First-principles data

formula	symmetry	functional	result
Cu$_{2}$Cd$_{3}$Cl$_{8}$	No. 12	r2SCAN+rVV10	in-plane electron mass 0.33 m_0; n-type DOS effective mass 0.35 m_0; effective density of states for electrons at T = 300 K 5.1e+18 cm⁻³; energy difference between the first and second conduction bands 1.08 eV; m$_{h}$* 6.6 m_0; in-plane hole effective mass m*$_{h}$,∥ 4.6 m_0
La$_{4}$Cu$_{3}$O$_{4}$S$_{4}$	No. 121	r2SCAN	rigidity modulus 40.3 GPa; tensile modulus 104 GPa; Poisson ratio 0.29; D$_{calc}$ 5.84 g/cc; bulk modulus 79.5 GPa; universal anisotropy index A^U 0.68
SrMgIn	No. 129	r2SCAN	small-sphere absorption in water over the 400–700 nm range 22 μm²/μm³; small-sphere absorption in water over the 700–1350 nm range 6.3 μm²/μm³
K$_{3}$Co$_{2}$Cl$_{2}$F$_{5}$	No. 44	r2SCAN+U	E$_{form}$ -2.45 eV/atom